DFT results

At the vdW-DF2 level, the (001) face of CrP4 in C2/c (5.3-Å-thick slab) (remark: doubtful: it includes the strain energy of another functional's geometry) shows a γ_surf of 0.6 J/m².
According to HSE06, the (001) face of VMg4O5 in I4/m (4.2-Å-thick slab) (remark: not the ground state) has a γ_surf of 1.0 J/m².
At the WC level, the (100) face of ordered In0.5Al0.5P0.5As0.5 in Pmn2_1 (10.2-Å-thick slab) (remark: doubtful: it includes the strain energy of another functional's geometry) shows a γ_surf of 0.7 J/m².
According to LDA, the (001) surface of Cs2CaF4 in I4/mmm (22.1 Å film) (remark: doubtful: it includes the strain energy of another functional's geometry) has a γ_surf of 0.2 J/m².
At the SG4 level, the (100) face of Ga2InAs3 in C2 (18.4-Å-thick slab) (remark: doubtful: it includes the strain energy of another functional's geometry) shows a γ_surf of 0.6 J/m².
At the HISS level, the (110) face of Bi2Sr3O in Cmcm (11.3-Å-thick slab) (remark: doubtful: it includes the strain energy of another functional's geometry) shows a γ_surf of 0.6 J/m².
At the vdW-DF3-opt2 level, the (11-20) face of HgNaCsF6 in P312 (11.8-Å-thick slab) (remark: doubtful: it includes the strain energy of another functional's geometry) shows a γ_surf of 0.3 J/m².
According to PBEsol, the (110) face of L10 CdPd (6.4-Å-thick slab) has a γ_surf of 1.2 J/m².
At the EAM (force field) level, the (110) face of Ni7Pt3 in Pmm2 (4.2-Å-thick slab) shows a γ_surf of 2.1 J/m².
At the BEEF-vdW level, the (001) face of D011 Al3Ni (12.0-Å-thick slab) (remark: doubtful: it includes the strain energy of another functional's geometry) shows a γ_surf of 1.4 J/m².
At the rev-vdW-DF2 level, the (10-10) face of Nb6CN2 in P-31m (18.4-Å-thick slab) (remark: doubtful: it includes the strain energy of another functional's geometry) shows a γ_surf of 3.0 J/m².
At the HSE06 level, the (010) surface of Lu2Si2O7 in P21/c (15.9 Å film) shows a γ_surf of 1.1 J/m².
At the LDA level, the (010) surface of Ag3SeF2 in Immm (5.2 Å film) shows a γ_surf of 0.5 J/m².
According to HSE06, the (11-20) face of LaK3Br6 in R-3 (16.5-Å-thick slab) has a γ_surf of 0.2 J/m².
According to MACE-MPA-0 (machine-learned potential), the (100) surface of Pd2Zn5 in P4/mbm (13.1 Å film) has a γ_surf of 1.0 J/m².
According to WC, the (001) face of ScGe in Pnma (10.8-Å-thick slab) (remark: doubtful: it includes the strain energy of another functional's geometry) has a γ_surf of 1.8 J/m².
At the PBEsol level, the (110) face of Ru3NbGe2 in P4/mmm (10.6-Å-thick slab) shows a γ_surf of 1.8 J/m².
According to HSE06, the (001) surface of LaIrGe in P213 (12.9 Å film) (remark: doubtful: it includes the strain energy of another functional's geometry) has a γ_surf of 1.4 J/m².
According to MACE-MPA-0 (machine-learned potential), the (010) face of Co2Fe5Mn in Cmm2 (7.9-Å-thick slab) has a γ_surf of 2.4 J/m².
At the r2SCAN level, the (11-20) face of Cu4Co3 in R3m (5.0-Å-thick slab) shows a γ_surf of 2.1 J/m².
At the LDA level, the (010) face of BiBa2SbO6 in C2/m (9.0-Å-thick slab) (remark: doubtful: it includes the strain energy of another functional's geometry) shows a γ_surf of 1.3 J/m².
At the PET-MAD-S 1.6 (machine-learned potential) level, the (001) face of HgFr2F2Cl2 in I4/mmm (8.0-Å-thick slab) shows a γ_surf of 0.1 J/m².
According to HSE12s, the (010) face of La6SbBi5 in C2/m (13.9-Å-thick slab) (remark: doubtful: it includes the strain energy of another functional's geometry) has a γ_surf of 0.9 J/m².
According to PET-MAD-S 1.6 (machine-learned potential), the (110) face of ZnRhRuTi in P4mm (4.3-Å-thick slab) has a γ_surf of 2.1 J/m².